According to r2SCAN, CuAlTeO6 in P42nm has a calculated E_g of 0.93 eV. At the r2SCAN level, Sr3PtAg3 in C2/m shows a calculated E_g of 0.00 eV. At the HSE06 level, Pu₂C₂Cl in C2/c, no. 15 shows a calculated E_g of 0.00 eV. At the GW (G0W0 from r²SCAN) level, CaZrGeO₅ in P-1, no. 2 shows a calculated E_g of 6.44 eV.